First-principles data

We ran HSE with spin-orbit coupling, exact exchange interpolated by composition on GaSb (strain: +1.45%) and found that its lower of the Γ–X and Γ–L valley separations is 0.253 eV.
We ran HSE with spin-orbit coupling, exact exchange interpolated by composition on AlIn3Sb4 (strain: −1.3%) and found that its lower of the Γ–X and Γ–L valley separations is 0.295 eV.